Computed values

BiNiNO (space group No. 129), pressure: 12 GPa
functional: r²SCAN
unit-cell parameter a: 3.672 angstrom
unit-cell edge length c: 7.301 angstrom
ρ: 10.04 g cm⁻³
mean nearest-neighbour distance: 2.099 angstrom

Ga4As3Bi (space group No. 38), Amm2 ordering
functional: r²SCAN
unit-cell parameter a: 4.122 angstrom
cell length b: 8.263 angstrom
unit-cell edge length c: 11.71 angstrom
ρ: 5.936 g cm⁻³
mean nearest-neighbour distance: 2.491 angstrom

Ni3Co (space group No. 187), +1.5% (0001) biaxial strain
functional: r²SCAN
unit-cell parameter a: 2.497 angstrom
unit-cell edge length c: 7.998 angstrom
ρ: 9.036 g cm⁻³
mean nearest-neighbour distance: 2.459 angstrom
shortest Ni–X distance (X in the first shell): 2.454 angstrom
distance from Ni to its farthest first-shell neighbor: 2.497 angstrom

CoTi2 (space group No. 139), uniaxial strain ε = -1.2% along [110]
functional: PBEsol
unit-cell parameter a: 2.941 angstrom
unit-cell edge length c: 9.495 angstrom
ρ: 6.255 g cm⁻³
mean nearest-neighbour distance: 2.538 angstrom
shortest Ti–X distance (X in the first shell): 2.538 angstrom
distance from Ti to its farthest first-shell neighbor: 3.269 angstrom